First-principles data

[r²SCAN-D4//ωB97X-D3(BJ)] dissociative electron ionisation of an isolated SrH2 molecule giving neutral SrH, H⁺ and 2 outgoing electrons (remark: not checked against measurements): thermochemical threshold energy at 0 K = 15.95 eV
[PBE0-D3(BJ)//ωB97X-D3(BJ)] the gas-phase dissociative ionization e⁻ + EtCHO → CH2CHO⁺ (rearranged) + CH3 + 2 e⁻, parent molecule: propanal: thermochemical threshold energy at 0 K = 12.62 eV
[CCSD(T)//ωB97X-D3(BJ)] gas-phase dissociative ionization e⁻ + AlPhCl2 → AlPhCl + Cl⁺ + 2 e⁻ (remark: not checked against measurements): thermochemical threshold energy at 0 K = 18.04 eV
[r²SCAN-D4//ωB97X-D3(BJ)] gas-phase dissociative ionization e⁻ + InMe2(O2CH) → InMe(O2CH) + CH3⁺ + 2 e⁻ (remark: not checked against measurements): thermochemical threshold energy at 0 K = 12.64 eV
[CCSD(T)//ωB97X-D3(BJ)] dissociative electron ionisation of an isolated CH2ClBr molecule giving neutral CH2Br, Cl⁺ and 2 outgoing electrons: thermochemical threshold energy at 0 K = 16.24 eV
[r²SCAN-D4//ωB97X-D3(BJ)] the gas-phase dissociative electron attachment e⁻ + Mg(NH2)(NEtMe) → Mg(NEtMe)⁻ + NH2 (remark: not checked against measurements): thermochemical threshold energy at 0 K = 2.36 eV
[B2GP-PLYP-D3(BJ)//ωB97X-D3(BJ)] the gas-phase ion-pair formation e⁻ + ScH → Sc⁺ + H⁻ + e⁻ (remark: not checked against measurements; a ground state's spin is unsure): thermochemical threshold energy at 0 K = 8.08 eV
[r²SCAN-D4//ωB97X-D3(BJ)] gas-phase DEA pathway from MoCl2(NH2) to the fragment anion NH2⁻ and its neutral counterpart MoCl2 (remark: not checked against measurements): thermochemical threshold energy at 0 K = 3.05 eV
[B2GP-PLYP-D3(BJ)//ωB97X-D3(BJ)] the gas-phase dissociative ionization e⁻ + SiMe3Br → SiMe2Br⁺ + CH3 + 2 e⁻ (remark: not checked against measurements): thermochemical threshold energy at 0 K = 10.48 eV
[ωB97M-V//ωB97X-D3(BJ)] the gas-phase dissociative ionization e⁻ + GeCl3(NEt2) → GeCl3⁺ + NEt2 + 2 e⁻ (remark: not checked against measurements): thermochemical threshold energy at 0 K = 11.51 eV
[r²SCAN-D4//ωB97X-D3(BJ)] the gas-phase ion-pair formation e⁻ + Ge(SH)2 → Ge(SH)⁺ + SH⁻ + e⁻ (remark: not checked against measurements): thermochemical threshold energy at 0 K = 8.52 eV
[PBE0-D3(BJ)//ωB97X-D3(BJ)] gas-phase ion-pair formation e⁻ + PtHMe3 → PtMe3⁺ + H⁻ + e⁻ (remark: not checked against measurements): thermochemical threshold energy at 0 K = 8.16 eV